Computed values

crystal; symmetry; system; theory; remark; result
In2O3 in the amorphous state; -; "O atom (neighbours In at 2.07 Å (which has 4 O), In at 2.13 Å (4 O), In at 2.26 Å (5 O), In at 2.29 Å (5 O); 3.95 Å from the defect) at an O vacancy (charge +2; the missing O was bonded to 4 In; nearest metals In at 2.2 Å, In at 2.3 Å, In at 2.3 Å, In at 2.7 Å and In at 3.6 Å)"; LAK on r²SCAN geometries; "such values missed their lab check; a learned potential made the glass; includes a lasting rearrangement of the glass"; "¹⁷O NMR quadrupolar coupling parameter C_Q 2.17 MHz; quadrupole asymmetry parameter η 0.84"
rhombohedral ZnInGaO4; R3m; Gd atom occupying an In lattice site (Gd(In)); DD-RSH-CAM; "not converged with the cell's size; the carriers may be the host's own; a charge may not be stable; the host's gap may be too wide; 4f levels left out"; "ε(2+/+) − Ev 0.76 eV; Ec − ε(2+/+) 3.71 eV; ε(+/0) − Ev 1.11 eV; Ec − ε(+/0) 3.35 eV"
zircon-type HfSiO4; -; F atom occupying an O lattice site (F(O)), q = 0, S = 1/2, approximate Cs symmetry; PBEsol on HSE06 geometries; this charge is never the stable one; "total spin-up minus spin-down population of the F atoms 0.00 electrons; total spin-up minus spin-down population of the Hf atoms 0.06 electrons; total spin-up minus spin-down population of the O atoms 0.43 electrons; total spin-up minus spin-down population of the Si atoms 0.51 electrons"
beta-Si3N4; -; Si-on-N antisite (Si(N)), at the N site with 3 Si neighbors (average distance 1.73 Å), spin moment 0 μB in the +1 charge state and 1 μB in the 0 charge state; DFT-r2SCAN; "one charge is never the lowest (negative U); this method missed its lab check"; "ε(+/0) − Ev 2.95 eV; Ec − ε(+/0) 2.03 eV"
IrOCp adsorbed on Ir(211); -; -; rev-vdW-DF2; some starts fell apart, so it may be short-lived; "shortest adsorbate-surface Ir-Ir bond length 2.56 angstrom; shortest adsorbate-to-substrate C–Ir bond distance 2.21 angstrom; shortest adsorbate-to-substrate O–Ir bond distance 2.03 angstrom; longest intra-adsorbate C-C bond length 1.49 angstrom; Ir–C bond distance in the adsorbate 2.12 angstrom; Ir–O bond distance in the adsorbate 1.89 angstrom"
gas-phase dissociation HfCp2F → HfCpF + Cp; -; -; PBE0-D3(BJ)//ωB97X-D3(BJ); not checked against measurements; BDE(0 K) 4.47 eV
O(2×2)/Ru(0001) surface with hcp-site O at 1/4 ML coverage; -; "C atom (in C7H9; bonded to 2 H and 2 C) of the adsorbed product of the step Ru(EtCp)2 → Ru(EtCp)* + EtCp*, θ = 0.99 nm⁻²"; r²SCAN on r²SCAN+rVV10 geometries; the product may have lower forms; "C Bader charge (ground state) 0.03 e; Bader atomic charge q(C) in the core-hole final state, hole charge counted -1.08 e; adsorbate's uptake of Bader electrons in response to core ionisation (overstates the charge transfer) 0.65"
cubic Ag; Fm-3m; P at an interstitial site (P(i)); PBEsol + defect scattering theory; -; specific residual resistivity (dilute limit) 10.1 μΩ cm per at.%
amorphous In-Zn-O with In:Zn = 2:1; -; "O atom (neighbours Zn at 1.99 Å (which has 4 O), In at 2.13 Å (5 O), In at 2.19 Å (7 O), In at 2.37 Å (5 O); 2.57 Å from the defect) at an O vacancy holding two H (charge 0; as two H on metals; the missing O was bonded to 4 In; nearest metals In at 2.1 Å, In at 2.2 Å, In at 2.7 Å, In at 3.0 Å and In at 3.5 Å)"; r²SCAN ΔSCF; "not checked against measurements; a learned potential made the glass; the structure isn't a minimum in HSE06"; O 1s XPS binding energy shift vs. the mean over O atoms in the defect-free film -0.63 eV
aqueous C6H4NO2⁻; -; "singlet; ligand, in any protonation state: picolinate"; B3LYP-D4/C-PCM with no outer waters; -; ZPE 238.0 kJ/mol
Mo; Im-3m; free-standing 3.94 nm thick (100) film, 25 atomic layers, 300 K, current along [011]; PBEsol on rescaled r²SCAN geometries; not checked against measurements; "ballistic conductance per unit width G/W 42.6 G₀/nm; ballistic conductance per unit area 0.844 ×10¹⁵ S/m²; specific ballistic conductance (G/A) divided by its bulk value 0.684; electrical conductivity normalized to the bulk value for the same constant relaxation time 0.452"
cubic Al; Fm-3m; B at an interstitial site (B(i)), P_B2H6 = P_H2 = 1 bar, solid solution only, compounds not considered; RPBE on rescaled r²SCAN geometries; "the same calculation in r2SCAN missed its lab check on heats of solution; beyond the dilute limit, so only a formal value"; log10 of the equilibrium concentration of dissolved B in atoms per host atom at 800 °C -1.4
c-Si; -; substitutional Pt dopant next to a substitutional N dopant (Pt(Si)–N(Si)), charge 0, spin 1/2, about C1 symmetry, nucleus: Pt with 3 Si at 2.33 to 2.37 Å and 1 N at 2.48 Å, part of the defect and with the most spin; DD-PBE0 on HSE06 geometries; "transition-metal guests' couplings missed their lab check; this charge is never the stable one; the orbital term is left out, and may be large"; b(¹⁹⁵Pt) (A∥ = a_iso + 2b) 248 MHz
O-deficient site (V_O) with added H close to the a-SiO2/a-InGaZnO4 interface; -; 3.3 Å into the a-InGaZnO4 from interface 1; DFT-HSE06; "one site in one model; shallow levels aren't counted; the passivant doesn't stay bonded at the defect; includes a wider rearrangement of the stack; its depth differs with its charge"; Fermi-level-independent charge state in the band gap of amorphous InGaZnO4 3 e
orthorhombic LiCa2Si3; Pnnm; r2SCAN-relaxed structure, c < a < b; HSE06 + Boltzmann transport with a constant mean free path; not checked against measurements; "orbital contribution to the transverse MR ratio (3-axis avg., B·λ = 100 T·nm) 1.2 %; orbital contribution to the transverse MR ratio (3-axis avg., B·λ = 1000 T·nm) 65 %; orbital Δρ/ρ (B ∥ I, three-axis average, Bℓ = 100 T nm) 0.58 %; orbital Δρ/ρ (B ∥ I, three-axis average, Bℓ = 1000 T nm) 16 %"
silicon-doped InP (F-43m) with a dopant concentration of 6.1×10²⁰ atoms/cm³ (3.12% of the phosphorus replaced); -; ordered neutral dopants, r2SCAN+rVV10 lattice parameters of the pristine host, spin-orbit coupling neglected; HSE06 on r²SCAN geometries; not checked against measurements; "dopant-induced energy shift of the lowest-lying state split from the valence-band edge -0.557 eV; Bloch spectral weight of the lowest level of the split VBM 10 %; energy shift upon doping of the second-lowest component of the split valence band maximum 0.166 eV; spectral weight in the next-to-lowest level arising from valence band edge splitting 89 %"
amorphous In-Zn-O with In:Zn = 5:1; -; "In atom (bonded to 5 O; to 6 O without the defect; 2.61 Å from the defect) at an O vacancy (charge 0; the missing O was bonded to 3 In and 1 Zn; nearest metals In at 1.8 Å, Zn at 2.4 Å, In at 2.6 Å, In at 2.7 Å and In at 3.0 Å)"; LAK on r²SCAN geometries; "such values missed their lab check, which had only other elements; a learned potential made the glass; it may ionize in a larger cell"; ¹¹⁵In nuclear quadrupole coupling constant (C_Q) 142 MHz
alpha-quartz SiO2; -; S at an interstitial site (S(i)), at the energy minimum of the migration path; DFT-HSE06; "a rival form or path lies close; not checked against measurements"; "relaxation volume for q = -2, EF at the VBM 32.4 Å³; relaxation volume ΔV_rel of the -2 charge state, Fermi energy at the conduction band edge -1.3 Å³"
α-Al2O3; R-3c; Tc on Al's site, charge -2, atom: O with 3 Al at 1.77 to 1.89 Å and 1 Tc at 2.15 Å, 2.1 Å from the defect; r²SCAN ΔSCF; such values missed their lab check; "O 1s core-electron binding energy shift (ΔCEBE) relative to the pristine lattice -1.66 eV; initial-state O 1s binding-energy shift with respect to the pristine crystal -1.54 eV; final-state contribution to the O 1s core-level shift relative to the perfect crystal -0.12 eV"
orthorhombic NiSi; Pnma; atomic site-swapping disorder, long-range order parameter S = 0.50, with 1 fully ordered and 0 fully disordered; r²SCAN on PBEsol geometries; "the lattice partly rebuilt itself on relaxing; a cell changed shape, which a film might not allow"; "density of states at the Fermi level 0.33 states/(eV atom); per-atom energy increase over the pristine crystal 0.202 eV/atom"
a free-standing (111) film of 2 cation layers cut from rhombohedral (R3) HfO2; -; indexed on a 5.1 × 5.1 × 5.1 Å cell, bare, faces named by its polarization as cut; r²SCAN+rVV10; "not checked against measurements; the film left that phase as it relaxed, and what it became depends on the search"; "mean bond distance from O to its 3 nearest-neighbor cations at the surface the polarization points away from 2.20 angstrom; Bader charge averaged over O atoms bound to 3 cations on the face with negative polarization charge -1.35 e; mean bond distance from O to its 4 nearest-neighbor cations at the surface the polarization points away from 2.16 angstrom; Bader charge averaged over O atoms bound to 4 cations on the face with negative polarization charge -1.33 e"
fluorite-type CoSi2; Fm-3m; Ga atom occupying a Si lattice site (Ga(Si)); DFT-r2SCAN; not checked against measurements; "Ω_rel 3.4 Å³; formation energy sensitivity to equibiaxial tensile strain in the (001) plane, ∂E_form/∂ε -33 meV/%; formation energy change per unit tensile strain under [100] uniaxial stress -10 meV/%"
AlN; P63mc; ordered alloy with Si on 1 of 8 Al sites, wurtzite structure, neutral Al7SiN8 cell of symmetry P3m1, in shear on (10-10) along [-12-10], other stresses relaxed; HSE06 on r²SCAN geometries; on a coarse k-mesh that may miss the band edges; E_LUMO − E_HOMO at the r²SCAN σ_max (0 in case of carrier doping by the impurity) 0.00 eV
amorphous In-Ga-O with In:Ga = 1:5; -; "Ga atom (neighbours O at 1.84, 1.88, 1.89, 2.00 and 2.24 Å; nearest metal Ga at 2.92 Å; 2.05 Å from the defect) at an O vacancy (charge +1; the missing O was bonded to 2 In and 2 Ga; nearest metals Ga at 2.1 Å, In at 2.2 Å, In at 2.2 Å, Ga at 2.6 Å and Ga at 3.1 Å)"; HSE06 on r²SCAN geometries; "a learned potential made the glass; this form is never the stable one in HSE06"; "spin-up minus spin-down s-electron count in the atomic PAW sphere 0.005 electrons; on-site p spin magnetisation within the PAW radius 0.005 electrons; on-site d spin population (PAW sphere) 0.007 electrons"